Simulation summary

According to r2SCAN meta-GGA, rhombohedral Y8P4Se3S [R-3m, no. 166] has a reflectivity for light of wavelength 450 nm of 24 %, a reflectivity for light of wavelength 550 nm of 15 %, a reflectivity for light of wavelength 633 nm of 7 % and a reflectivity for light of wavelength 650 nm of 8 %.

At the r2SCAN meta-GGA level, tetragonal Mg4Pt5Ga [P4/mmm, no. 123] shows a reflectivity for light of wavelength 450 nm of 56 %, a reflectivity for light of wavelength 550 nm of 58 %, a reflectivity for light of wavelength 633 nm of 62 % and a reflectivity for light of wavelength 650 nm of 62 %.

At the r2SCAN meta-GGA level, BaIrAl6 [P4/mmm] shows a reflectivity for light of wavelength 450 nm of 47 %, a reflectivity for light of wavelength 550 nm of 47 %, a reflectivity for light of wavelength 633 nm of 47 % and a reflectivity for light of wavelength 650 nm of 49 %.

According to r2SCAN meta-GGA, tetragonal RhPd6Ag [P4/mmm, no. 123] has a reflectivity for light of wavelength 450 nm of 67 %, a reflectivity for light of wavelength 550 nm of 69 %, a reflectivity for light of wavelength 633 nm of 72 % and a reflectivity for light of wavelength 650 nm of 72 %.